Computed values

| formula | space group | case | experiment | method | remark | result |
|---|---|---|---|---|---|---|
| Ge3Sn3N8 | P-6 | - | - | optB86b-vdW | doubtful | hole mass (harmonic mean over directions) 1.894 m_e |
| TiO2 | Pnma | vanadium incorporated on the Ti sublattice, on 1 of 8 sublattice sites | - | PBE | - | lattice constant a 5.934 Å; lattice constant b 3.746 Å; lattice constant c 9.094 Å; mean distance from the doped site to its 5 nearest neighbours 1.875 Å; change in volume per atom -1.208 % |
| alpha-Si3N4 | - | neutral vacant Si site (Va_Si) (site 2 of 2), periodic cell with 28 atoms | - | LAK | - | net spin moment of the cell 4 μB; largest spin moment on one atom 0.688 μB |
| MgO | - | (001)-oriented surface, slab thickness = 8.5 Å | MgO (Fm-3m): ionisation energy 9.1 eV (UPS) | r2SCAN+rVV10 | - | ionization potential 5.5 eV |
| Ga3Al2P5 | R3m | (11-20)-oriented surface, slab thickness = 7.8 Å | - | PBEsol | - | ionization potential 5.5 eV |
| HfTi2N3 | P-3m1 | (10-10)-oriented surface, slab thickness = 10.6 Å | - | LDA | - | work function 3.9 eV |
| GaAl2N3 | Cm | neutral N vacancy (site 3 of 6), 36-atom cell, from the pure elements | - | MACE-MPA-0 (machine-learned potential) | - | formation energy 5.6 eV |
| Hf2ZrCN2 | Imm2 | (010)-oriented surface, slab thickness = 4.5 Å | - | PBEsol | - | density of states within about 0.2 eV of the Fermi level 0.391 states/eV per atom |